Computed values

AM05 run on SrCa₄Au₂, (001) film, film thickness ~8 Å, plane indexed on the ordered lattice, Y replacing the outermost Ca atoms finished: vacuum work function = 1.57 eV
PBEsol run on YNi₄GaAl₂(101̄0) surface in No. 166, 5.8 Å thick film finished: vacuum work function = 4.11 eV
HSE06 run on Mg₂HfZn₃, (101) film, roughly 12 Å in thickness, a {310} face of the cubic parent, outermost magnesium substituted with indium finished: vacuum work function = 4.32 eV
LDA run on LaC₈(101̄1) surface in No. 191, 9.5 Å thick film finished: vacuum work function = 2.27 eV
HSE12s run on PdNiIn₃(112̄0) surface in No. 164, 6.7 Å thick film finished: vacuum work function = 4.36 eV
r²SCAN+rVV10 run on In in P4132, (001) surface, 4.0 Å film finished: vacuum work function = 4.22 eV [measured: In (tetragonal, I4/mmm): work function 4.12 eV]
PBEsol run on MoVC₂, (10-10) film, thickness of about 10 Å, with substitution of the outermost C by Si finished: vacuum work function = 4.84 eV
vdW-DF3-opt1 run on WRu2Zn in Fm-3m, (110) surface, 6.4 Å film finished: vacuum work function = 4.98 eV